DFT results

r²SCAN+rVV10 run on HfO2 in the polar orthorhombic Pca2_1 phase, film constrained in plane to the (111) net of the polar phase, biaxially strained by +2%, in its own energetically favored orientation finished: mean Bader charge of Hf = 2.74 e, mean Bader charge of O = -1.37 e